Task: estimate the DFT (PBE) result for rutile WO2 [P42/mnm].
Answer: DOS near EF (about ±0.2 eV) 0.304 states/eV per atom

Q: What does revPBE give for TiNiSi(001) [P4/nmm, #129] (slab thickness = 18.6 Å)?
A: The DOS near EF (about ±0.2 eV) is 0.537 states/eV per atom.

Q: What does LDA (VWN) give for CsCl-type VMn(110) (slab thickness = 8.0 Å) (remark: doubtful)?
A: The DOS near EF (about ±0.2 eV) is 1.056 states/eV per atom.

Task: estimate the optB88-vdW result for a 2D sheet of MoReSe4 [Cm, #8] (1L).
Answer: DOS near EF (about ±0.2 eV) 0.428 states/eV per atom

Q: What does DFT (PBEsol) give for the (110) surface of Ru2ZnSi [P4/mmm] (4.1 Å film)?
A: The DOS near EF (about ±0.2 eV) is 1.386 states/eV per atom.

Q: What does DFT (PBE) give for a (110)-cut slab of Fe (film thickness ~14 Å)?
A: The DOS near EF (about ±0.2 eV) is 1.045 states/eV per atom, the spin polarisation of the electronic states near the Fermi level is 23.45 % and the largest local magnetic moment (spin contribution) is 2.486 μB.

Task: estimate the r2SCAN meta-GGA result for TaNb3Ru4(010) [Cmmm, #65] (slab thickness = 17.8 Å).
Answer: DOS near EF (about ±0.2 eV) 0.773 states/eV per atom

Task: estimate the DFT (PBEsol) result for the (11-20) surface of 1H-CaAlSi [P-6m2] (4.2 Å film).
Answer: DOS near EF (about ±0.2 eV) 1.159 states/eV per atom

Task: estimate the r2SCAN meta-GGA result for the (11-20) surface of delafossite PdCoO2 [R-3m] (7.0 Å film).
Answer: DOS near EF (about ±0.2 eV) 0.273 states/eV per atom

Task: estimate the DFT (PBE) result for the (110) surface of Li2AgAl [F-43m] (4.4 Å film) (remark: doubtful).
Answer: DOS near EF (about ±0.2 eV) 0.326 states/eV per atom

Q: What does WC give for a (110)-cut slab of Nb (t ≈ 12 Å, outermost Nb atoms replaced with Ag)?
A: The DOS near EF (about ±0.2 eV) is 0.968 states/eV per atom.

Task: estimate the r2SCAN meta-GGA result for Ni2SbAs(11-20) [P-6m2, #187] (slab thickness = 11.3 Å).
Answer: DOS near EF (about ±0.2 eV) 0.560 states/eV per atom

Q: What does DFT (PBEsol) give for CrFe4(100) [C2/m, #12] (slab thickness = 17.2 Å)?
A: The DOS near EF (about ±0.2 eV) is 0.931 states/eV per atom, the spin polarisation of the electronic states near the Fermi level is 16.73 % and the largest local magnetic moment (spin contribution) is 2.472 μB.

Task: estimate the DFT-LDA result for the (001) surface of beta-FeB [Pnma] (8.0 Å film).
Answer: DOS near EF (about ±0.2 eV) 0.645 states/eV per atom, spin polarisation of the electronic states near the Fermi level -34.35 % and largest local magnetic moment (spin contribution) 2.210 μB

Q: What does DFT-LDA give for the (010) surface of Ga [Cmce] (11.5 Å film)?
A: The DOS near EF (about ±0.2 eV) is 0.558 states/eV per atom.

Q: What does DFT (PBEsol) give for VCoAg(100) [Imm2, #44] (slab thickness = 6.0 Å) (remark: doubtful)?
A: The DOS near EF (about ±0.2 eV) is 1.514 states/eV per atom.